Calculated properties

Q: What does PBE0-D3(BJ)//ωB97X-D3(BJ) give for the Co⁻ + I channel of DEA to gaseous CoI (remark: not checked against measurements; includes a large, rough spin-orbit shift)?
A: The thermodynamic threshold energy at 0 K is 1.91 eV.

Q: What does r2SCAN+rVV10 give for pseudomorphic Mg on bare TiC(100) (2 monolayers)?
A: The E_vac − EF is 3.67 eV, the min. distance, first deposited layer to substrate carbon atoms is 2.19 angstrom and the magnitude of the Hirshfeld spin population N↑ − N↓ per atom in the top layer is 0.00 μB.

Task: estimate the r2SCAN molecular dynamics result for one impact of a neutral 6.8 eV Xe atom on clean Pt(111) surface (30° off-normal incidence, aimed along a line 0.83 Å from one top-layer Pt atom and 1.94 Å from another, substrate temperature 0 K, depths relative to the highest substrate atom, negative above it) (remark: one trajectory, not a mean).
Answer: kinetic energy of the impinging particle at a simulation time of 126.4 fs 1.50 eV, kinetic energy of the impinging particle at a simulation time of 162.4 fs 2.16 eV, kinetic energy of the impinging particle at a simulation time of 198.4 fs 2.40 eV, kinetic energy of the impinging particle at a simulation time of 234.4 fs 2.41 eV, kinetic energy of the impinging particle at a simulation time of 270.4 fs 2.36 eV and kinetic energy of the impinging particle at a simulation time of 306.4 fs 2.32 eV

Task: estimate the optB88-vdW//rev-vdW-DF2 result for MoO2Br2 adsorbed on the Mo(321) surface precovered with 10.8 × 10^14 H atoms/cm² (1.11 nm² of surface per periodic cell) (remark: the same calculation in rev-vdW-DF2 missed its lab check on clean surfaces; it may split as it lands; a ligand has nearly left the adsorbed molecule; an adsorbed state may be short-lived).
Answer: ΔE_ads relative to the clean surface (positive = weaker adsorption) 1.56 eV

Q: What does HSE06-D3(BJ) on r2SCAN+rVV10 geometries give for a parallel InSe homobilayer undergoing a sliding-induced stacking transition from AbbA BccB to AbbA CaaC (P = 2 GPa along the layer normal, ABC notation starting at the bottom, uppercase for anion sites) (remark: not checked against measurements)?
A: The change in the electrostatic potential step (top vacuum minus bottom vacuum) is 4.5 mV and the 2D switchable OOP polarization (half the absolute change in dipole moment per area) is 0.020 pC/m.

Task: estimate the rev-vdW-DF2//r2SCAN+rVV10 result for the reaction AsH2* + H* → AsH* + H2(g) (elimination from an adsorbed fragment; the group's H leaves with the other site's H) at neighbouring atoms of two dimers in one row (Si-AsH2 and Si-H) on otherwise H-covered Si(001)-2×1 (2.36 nm² cell) (remark: not checked against measurements).
Answer: reaction energy to separated products at the most favourable site found 1.07 eV

Task: estimate the HISS result for extra H atom at an interstitial site near the amorphous ZrO2/amorphous SiO2 interface (distance to interface 1 = 0.8 Å, in a-SiO2, CN(O) = 1 at q = +1, CN(Zr) = 1 at q = -1, EF - E_VBM(a-ZrO2) = 0, μ referenced to H2 molecules) (remark: one site in one model; includes a wider rearrangement of the stack; not converged with the cell's size; not checked against measurements).
Answer: ΔHf (q = -1) 4.73 eV

Q: What does scalar-relativistic r2SCAN give for an isolated pair of neutral P and W atoms (lowest electronic state found, relative to the separate atoms) (remark: not checked against measurements)?
A: The interaction energy at a separation of 0.6 Å is 848.2 eV, the interaction energy at a separation of 0.7 Å is 499.9 eV and the interaction energy at a separation of 0.8 Å is 308.7 eV.

Task: estimate the HSE06 result for a missing indium atom in InP (spin magnetic moments of 1 and 2 μB in charge states 0 and -1, respectively, metastable in charge state 0) (remark: the same atoms are lower as another defect; may be a broken-symmetry spin state; the spin is unsure; other motions may carry the capture; from an extrapolated curve; such barriers missed their lab check, and real ones can be far lower).
Answer: ΔEb for e⁻ capture (Marcus), initial charge state 0 0.34 eV

Task: estimate the rev-vdW-DF2 result for PtI* on Si-terminated PtSi(011) (setting with b < a < c).
Answer: total net Bader charge summed over the adsorbate atoms -0.89 e, Δφ on adsorption at 1.58 nm² per adsorbate 0.30 eV and highest harmonic wavenumber of the adsorbate 211 cm-1

Task: estimate the RPBE//rev-vdW-DF2 result for H2 adsorbed on the Rh(111) surface precovered with 11.9 × 10^14 O atoms/cm² (1.01 nm² of surface per periodic cell) (remark: the same calculation in rev-vdW-DF2 missed its lab check on clean surfaces; it may split as it lands).
Answer: ΔE_ads relative to the clean surface (positive = weaker adsorption) 0.34 eV

Q: What does ωB97M-V/C-PCM//B3LYP-D4 give for the aqueous cleavage of the Si-O bond of Si(OH)2-O in the ring Si(OH)2O(SiH2O)4 (a cluster model of SiO2) by HF with H3O⁺ (microsolvated by 3 additional H2O, c(preassociated etchant) = 1 mol/L, associative path) (remark: this method missed its lab check)?
A: The Gibbs free energy of the third intermediate (adduct) relative to the separated reactants at 25 °C is 34.9 kJ mol⁻¹, the relative Gibbs energy of TS4 (Si-O bond breaking, 25 °C, separated reactants set to zero) is 54.6 kJ mol⁻¹ and the ΔG(separated reactants → product complex) at 25 °C is 10.2 kJ mol⁻¹.

Task: estimate the TASK result for an O vacancy with added 2 H near the interface of amorphous SiO2 on amorphous InGaZnO4 (model 2) (5.7 Å into the amorphous SiO2 from interface 2) (remark: one site in one model; shallow levels aren't counted; the passivant doesn't stay bonded at the defect; includes a wider rearrangement of the stack).
Answer: equilibrium charge state for EF = E_VBM of a-InGaZnO4 4 e and charge state of lowest formation energy at the conduction band minimum of amorphous InGaZnO4 0.00 e

Q: What does HISS + one-dimensional multiphonon theory with HSE06 coupling give for the carbon interstitial in alpha-Al2O3 (R-3c, no. 167) (spin magnetic moments of 1 and 0 μB in charge states +1 and 0, respectively, metastable in charge state +1) (remark: one charge is never the lowest (negative U); depends on where the coupling is taken; such values missed their lab check badly, and real capture can be far faster)?
A: The direct multiphonon hole capture cross-section at 300 K, charge state 0 is 2.6e-24 cm².

Task: estimate the r2SCAN+rVV10 with HSE06 band edges result for substitutional carbon on the aluminum site in AlSb (Δμi = 0 for all elements, relative to the elemental phases) (remark: not checked against measurements).
Answer: ΔHf (EF = E_VBM + Eg/2) 4.80 eV and equilibrium charge state for a mid-gap Fermi level 0.00 e

Q: What does r2SCAN+rVV10 give for a freestanding (110)-oriented HfO2 thin film 10 cation layers thick, cut from the ferroelectric orthorhombic Pca2_1 phase (polar c axis, bare surfaces) (remark: not checked against measurements)?
A: The cation-plane spacing d(1–2), numbered from the outermost plane, mean of top and bottom is 1.299 angstrom, the cation-plane spacing d(2–3), numbered from the outermost plane, mean of top and bottom is 2.202 angstrom, the cation-plane spacing d(3–4), numbered from the outermost plane, mean of top and bottom is 1.495 angstrom, the cation-plane spacing d(4–5), numbered from the outermost plane, mean of top and bottom is 2.087 angstrom and the cation-plane spacing d(5–6), numbered from the outermost plane, mean of top and bottom is 1.539 angstrom.

Task: estimate the harmonic transition-state theory on RPBE//rev-vdW-DF2 result for the reaction Co(tmeda)(C2H4)Cl* → Co(tmeda)Cl* + C2H4* on Al/Co-terminated CoAl(110) (tmeda: tetramethylethylenediamine) (remark: a pose with a barely broken bond is lower; may include the slab's own magnetism).
Answer: log10(kf/s⁻¹) at 200 °C 12.7, log10(kf/s⁻¹) at 300 °C 13.0 and log10(kf/s⁻¹) at 400 °C 13.1

Q: What does optB86b-vdW on r2SCAN geometries give for vacancy-mediated migration of rhodium in TiSi2 (Fddd, no. 70) (on the Ti sublattice, in a pair with one Ti vacancy, cell setting with a < b < c) (remark: not checked against measurements)?
A: The solute–vacancy binding enthalpy at 0 K (positive when the pair is bound) is 0.42 eV.

Q: What does PBE0-D3(BJ) on r2SCAN+rVV10 geometries give for one H2 molecule in GeS2 in the amorphous state (most stable location in one simulation box, center-to-nearest-atom distance in undisturbed glass: 3.12 Å, shortest contact: H···S 2.98 Å) (remark: not checked against measurements; a learned potential made the glass)?
A: The insertion energy (from the gas phase, negative when bound) is -0.15 eV.

Task: estimate the B2GP-PLYP-D3(BJ)//ωB97X-D3(BJ) result for the gas-phase electron-impact dissociative ionization GeH2(NH2)2 + e⁻ → NH2⁺ + GeH2(NH2) + 2e⁻ (remark: not checked against measurements).
Answer: thermodynamic threshold energy at 0 K 14.67 eV

Q: What does rev-vdW-DF2 give for Hacac adsorbed on Sc/Si-terminated ScSi(010) (axes c < a < b) (Hacac: acetylacetone (enol)) (remark: this method missed its lab check; the program warned about an electronic state)?
A: The adsorption energy, with more negative values meaning stronger binding is -2.75 eV and the ΔE_form with CH4, H2O and H2 gases as the energy reference is 2.54 eV.

Q: What does PBEsol ΔSCF on r2SCAN+rVV10 geometries give for a surface O atom (bonded to H and 3 Y; 0.2 Å above the adsorbate-free surface's top heavy atom) beside reacted acetic acid (split into C2H3O2 (on Y) and H (on O)) on bare (111) surface of cubic bixbyite Y2O3 (0.52 nm⁻² coverage) (remark: its lab check passed, but had no case like this; other products may be lower)?
A: The O 1s core-level binding energy (CLBE, from the surface's pre-adsorption vacuum level, aligned to one measured peak) is 536.56 eV and the O 1s binding energy shift relative to the substrate peak is 2.52 eV.

Task: estimate the RPBE + dilute-defect thermodynamics result for LuSi (Cmcm, no. 63) (Si-rich by 0.2 at.%) (remark: the same calculation in r2SCAN missed its lab check on diffusion in compounds).
Answer: effective diffusion activation energy along [100] at 300 °C, Lu vacancy mechanism, sum of formation and migration energies 2.72 eV, effective activation energy for diffusion along a via the Lu antisite-vacancy pair at 300 °C (formation + migration) 11.65 eV, effective activation energy for Lu interstitial-mediated diffusion along the a axis at 300 °C (formation + migration) 8.61 eV and effective activation energy for Si interstitial-mediated diffusion along the a axis at 300 °C (formation + migration) 3.24 eV

Q: What does PBEsol + Landauer transport give for Ti segregated to the Σ11 (113)[1-10] symmetric tilt GB in face-centred cubic Cu (occupying Cu lattice sites, 1.18 solutes per nm²) (remark: the same calculation in r2SCAN missed its lab check on pure metals' clean boundaries; may not be converged)?
A: The segregation-induced change in GB specific resistance is 0.205 fΩ m², the Sharvin-corrected specific resistance is 0.270 fΩ m², the electron reflection coefficient R (mean) is 23.5 % and the Landauer–Büttiker conductance per unit area is 0.8702 ×10¹⁵ S/m².

Task: estimate the PBEsol on HSE06 geometries result for Ge on N's site in wurtzite AlN (P63mc) (charge +2, spin 3/2, about C3v symmetry, nucleus: Al with 3 N at 1.84 Å and 1 Ge at 2.40 Å, 2.4 Å from the atom with the most spin, mean of 3 alike).
Answer: ²⁷Al nuclear quadrupole coupling constant (NQCC) 16.1 MHz and atomic spin population (Voronoi partitioning) 0.160 electrons

Q: What does r2SCAN give for an O atom (bonded to 1 In, 1 Ga and 1 Zn; 2.84 Å from the defect) at an O vacancy (charge +2; the missing O was bonded to 2 In and 1 Ga; nearest metals In at 1.9 Å, In at 2.5 Å, Ga at 2.7 Å, Ga at 3.4 Å and In at 3.8 Å) in low-density non-crystalline InGaZnO4 (mass density 4.75 g/cm³) (remark: not checked against measurements; a learned potential made the glass; without the cell's charged background, about 0.2 eV higher per unit of positive charge; with the core hole its sign may differ)?
A: The initial-state ΔBE(O 1s) vs. the O mean in the defect-free film is 0.48 eV and the initial-state O 1s core-level binding energy shift relative to the same atom in the defect-free structure is 0.12 eV.

Task: estimate the LC-ωPBE-D3(BJ)/SMD//B3LYP-D4 with no outer waters result for the aqueous conversion of [Fe(C2H2N3)(H2O)5]⁺ (octahedral, quintet, ligand bound by 1 ring N) to [Fe(C2H3N3)(OH)(H2O)3]⁺ (trigonal bipyramidal, quintet, ligand bound by 1 ring N, protonated at ring N) (balanced by liquid water; ligand, in any protonation state: 1,2,4-triazole) (remark: not checked against measurements).
Answer: standard Gibbs energy change at 25 °C 5.5 kJ mol⁻¹

Q: What does RPBE//rev-vdW-DF2 give for CH3CH(CH3)NC(CH2)NCH(CH3)CH3 adsorbate on NiSi2(111), Si-terminated (remark: the same calculation in rev-vdW-DF2 missed its lab check)?
A: The ΔE_form with CH4, NH3 and H2 gases as the energy reference is 9.05 eV.

Task: estimate the ωB97M-V/SMD//B3LYP-D4 with no outer waters result for the monocation [CoBr(H2O)5]⁺ in water solution (octahedral coordination, spin quartet).
Answer: WBI of the Co-Br bond 0.29, smallest Co–O(water) Wiberg bond index (WBI) 0.14 and highest Wiberg bond index (WBI) between Co and a coordinated water molecule 0.15

Task: estimate the r2SCAN result for Si-doped antipolar orthorhombic Pbca Hf0.5Zr0.5O2 with 6.25% of the cation sites occupied by Si (epitaxial constraint: polar phase (111), biaxial strain -1%, orientation of lowest energy for this phase, 1 SQS, Hf15Zr15Si2O64) (remark: not checked against measurements).
Answer: ΔE vs. polar Pca21 film 19.5 meV per formula unit

Task: estimate the ωB97M-V//ωB97X-D3(BJ) result for the reactant complex of the gas-phase reaction Hf(CH3O)3Cp + Si(OH)(NH2)3 → Hf(OSi(NH2)3)(CH3O)2Cp + CH3OH (singlet; second reactant: a molecular model of a silanol on nitride; surface modeled: silicon nitride) (remark: not checked against measurements).
Answer: enthalpy change from the free reactants at 298 K -59.6 kJ mol⁻¹

Task: estimate the r2SCAN result for an O atom (bonded to 2 In and 1 Zn at 1.88 to 2.19 Å) in amorphous oxide with a metal composition of In:Ga:Zn = 2:1:1 (pristine structure from quench run 4) (remark: such values missed their lab check; a learned potential made the glass).
Answer: electric quadrupole coupling constant C_Q of the O-17 nucleus 4.82 MHz and EFG asymmetry parameter η 0.47